Q: What does r²SCAN+D3(BJ) give for the point defect Ca(i)× in CaZnAsH (space group #166) (periodic cell with 56 atoms) (remark: doubtful)?
A: The net spin magnetic moment per cell is 0.486 μ_B and the largest local spin magnetic moment μ_spin is 0.018 μ_B.

Q: What does PBEsol give for the point defect V(Ta)× in TaNbO5 (tantalum niobium oxide) (space group #6) (periodic cell with 28 atoms) (remark: doubtful: the moment doesn't fit the electron count, so bands are partly filled on this k-mesh)?
A: The net spin magnetic moment per cell is 4.554 μ_B and the largest local spin magnetic moment μ_spin is 0.892 μ_B.

Task: estimate the optPBE-vdW result for the point defect V(O)× (5-fold site) in Ba2CuWO6 (barium copper tungsten oxide) (space group #139) (periodic cell with 30 atoms) (remark: doubtful: the moment doesn't fit the electron count, so bands are partly filled on this k-mesh).
Answer: net spin magnetic moment per cell 0.681 μ_B and largest local spin magnetic moment μ_spin 0.351 μ_B

Task: estimate the LAK result for the point defect Si(Cl)× (site 1 of 2) in SiCl2 (space group #62) (periodic cell with 24 atoms).
Answer: net spin magnetic moment per cell 1 μ_B and largest local spin magnetic moment μ_spin 0.272 μ_B

Task: estimate the PBEsol result for the point defect Nb(Cd) in chalcopyrite CdSiAs2 (1/10 substitution).
Answer: net spin magnetic moment per cell 1.074 μ_B and largest local spin magnetic moment μ_spin 0.570 μ_B

Q: What does HSE06 give for the point defect Pb(Ti) in SrTiF5 (strontium titanium fluoride) (space group #15) (1/4 substitution)?
A: The net spin magnetic moment per cell is 2 μ_B and the largest local spin magnetic moment μ_spin is 0.769 μ_B.

Task: estimate the r²SCAN+rVV10 result for the point defect Mo(Zn) in ZnWO4 (zinc tungsten oxide) (space group #13) (1/4 substitution).
Answer: net spin magnetic moment per cell 4 μ_B and largest local spin magnetic moment μ_spin 1.834 μ_B

Task: estimate the r²SCAN+rVV10 result for the point defect Ni(Rh) in a sheet of RhSbS3 (1/8 substitution) (remark: doubtful: the moment doesn't fit the electron count, so bands are partly filled on this k-mesh).
Answer: net spin magnetic moment per cell 1.509 μ_B and largest local spin magnetic moment μ_spin 1.337 μ_B

Task: estimate the r2SCAN result for the point defect P(i)× in In2Al3P4Sb (space group #8) (periodic cell with 30 atoms).
Answer: net spin magnetic moment per cell 1 μ_B and largest local spin magnetic moment μ_spin 0.238 μ_B

Task: estimate the PBE0 result for the point defect K(Ba) (site 2 of 2) in Ba4CoTaO8 (barium cobalt tantalum oxide) (space group #65) (1/12 substitution) (remark: doubtful: the run may have ended in a false, metastable or unconverged electronic or spin state).
Answer: net spin magnetic moment per cell 7 μ_B and largest local spin magnetic moment μ_spin 2.261 μ_B

Q: What does OFR2 give for the point defect W(Ta) in K4Ta3NbO12 (potassium tantalum niobium oxide) (space group #229) (1/6 substitution) (remark: doubtful)?
A: The net spin magnetic moment per cell is 0.332 μ_B and the largest local spin magnetic moment μ_spin is 0.076 μ_B.

Q: What does r²SCAN+D4 give for the point defect As(Se) in a sheet of Th2S2SeH2 (1/4 substitution)?
A: The net spin magnetic moment per cell is 1 μ_B and the largest local spin magnetic moment μ_spin is 0.370 μ_B.

Q: What does r2SCAN give for Hf substituting for Nb (4-fold site) in NaNb3O8 (space group Pmmn) (1 in 12)?
A: The net spin magnetic moment per cell is 1 μ_B and the largest local spin magnetic moment μ_spin is 0.395 μ_B.

Task: estimate the PBEsol result for the point defect Ni(Mg) in cubic MgO2 (1/16 substitution).
Answer: net spin magnetic moment per cell 2 μ_B and largest local spin magnetic moment μ_spin 1.506 μ_B

Task: estimate the HSE06 result for the point defect V(N)× (next to 4 Ga) in ordered In0.5Ga0.5N (space group #115) (periodic cell with 32 atoms) (remark: doubtful).
Answer: net spin magnetic moment per cell 0.500 μ_B and largest local spin magnetic moment μ_spin 0.038 μ_B

Task: estimate the vdW-DF-C09 result for the point defect H(i)× in CaCuW2O8 (calcium copper tungsten oxide) (space group #2) (periodic cell with 36 atoms) (remark: doubtful: the run may have ended in a false, metastable or unconverged electronic or spin state).
Answer: net spin magnetic moment per cell 0.000 μ_B and largest local spin magnetic moment μ_spin 0.000 μ_B

Task: estimate the r2SCAN result for the point defect Zr(Pb)× in Tl2PbZrS4 (thallium lead zirconium sulfide) (space group #15) (periodic cell with 32 atoms) (remark: doubtful: the moment doesn't fit the electron count, so bands are partly filled on this k-mesh).
Answer: net spin magnetic moment per cell 1.889 μ_B and largest local spin magnetic moment μ_spin 0.558 μ_B

Task: estimate the HSE06 result for the point defect V(F)× (site 8 of 10) in CrZnSF5 (space group #1) (periodic cell with 32 atoms).
Answer: net spin magnetic moment per cell 13 μ_B and largest local spin magnetic moment μ_spin 2.599 μ_B

Task: estimate the r2SCAN result for the point defect S(F) in SrCuF4 (strontium copper fluoride) (space group #140) (1/16 substitution).
Answer: net spin magnetic moment per cell 3 μ_B and largest local spin magnetic moment μ_spin 0.934 μ_B

Task: estimate the PBEsol result for the point defect K(Sr) in SrTa2O6 (strontium tantalum oxide) (space group #62) (1/4 substitution).
Answer: net spin magnetic moment per cell 1 μ_B and largest local spin magnetic moment μ_spin 0.130 μ_B

Task: estimate the r2SCAN result for the point defect V(Sn)× in ordered Sn0.1Si0.9 (space group #82) (periodic cell with 40 atoms).
Answer: net spin magnetic moment per cell 2 μ_B and largest local spin magnetic moment μ_spin 0.149 μ_B

Task: estimate the PBEsol result for the point defect Bi(Ca) in kutnohorite CaMnC2O6 (1/4 substitution).
Answer: net spin magnetic moment per cell 19 μ_B and largest local spin magnetic moment μ_spin 4.457 μ_B

Q: What does PBEsol give for the point defect Mo(V) in Ag3VTe4 (silver vanadium telluride) (space group #31) (1/4 substitution)?
A: The net spin magnetic moment per cell is 0.997 μ_B and the largest local spin magnetic moment μ_spin is 0.366 μ_B.

Task: estimate the r²SCAN+rVV10 result for the point defect N(O) in CaWO4 (calcium tungsten oxide) (space group #141) (1/24 substitution).
Answer: net spin magnetic moment per cell 1 μ_B